DFT results

According to r2SCAN+rVV10, a surface Si atom (bonded to 4 Ni and Si, and to C of the adsorbate; 0.1 Å above the adsorbate-free surface's top heavy atom) beside intact adsorbed Pt(MeCp)Me3 on pristine (010) facet of Pnma NiSi (smallest lattice constant b) (areal coverage of 0.89 per square nanometer) (remark: the thin slab distorts; the surface is metastable, as it has a lower form; partly dissociated, with a bond stretched by over 18%; at best metastable, as a reacted form is lower) has a distance from Si to its nearest bonded Ni neighbour of 2.26 Å, a longest Si–Ni bond of 2.45 Å, a d(Si–Si) of 2.47 Å and a bond length between surface Si and adsorbate C of 1.97 Å.